First-principles data

ZnTlGaSe2Te2 in C2, #5 / PET-OMat-S (machine-learned potential) / shear modulus (Hill average): 15.50 GPa / Young's modulus (Hill average): 38.87 GPa / Poisson's ratio (Hill average): 0.254 / longitudinal speed of sound in a polycrystal: 2.859 km/s / transverse speed of sound in a polycrystal: 1.641 km/s / elastic Debye temperature: 172.7 K
Cu2Al9 in P21/c, #14 / SevenNet-0 (machine-learned potential) / shear modulus (Hill average): 16.63 GPa / Young's modulus (Hill average): 46.65 GPa / Poisson's ratio (Hill average): 0.403 / longitudinal speed of sound in a polycrystal: 5.399 km/s / transverse speed of sound in a polycrystal: 2.180 km/s / elastic Debye temperature: 292.0 K
CsLaCdCl6 in P312, #149 / MACE-MPA-0 (machine-learned potential) / shear modulus (Hill average): 4.64 GPa / Young's modulus (Hill average): 11.86 GPa / elastic constant C11: 20.98 GPa / elastic constant C12: 9.68 GPa / elastic constant C13: 4.18 GPa / elastic constant C33: 10.07 GPa
Mn7Al2 in P-3m1, #164 / PET-OMat-S (machine-learned potential) / shear modulus (Hill average): 89.52 GPa / Young's modulus (Hill average): 216.2 GPa / elastic constant C11: 273.3 GPa / elastic constant C12: 65.43 GPa / elastic constant C13: 38.07 GPa / elastic constant C33: 280.3 GPa